Q: What does HSE06+D3(BJ) give for BiSbSSe<sub>2</sub> (space group Pm, no. 6) (remark: doubtful: it includes the strain energy of another functional's geometry)?
A: The ΔH<sub>mix</sub> relative to Sb<sub>2</sub>SSe<sub>2</sub> (R3m) and Bi<sub>2</sub>SSe<sub>2</sub> (R3m) is 0.574 meV per atom.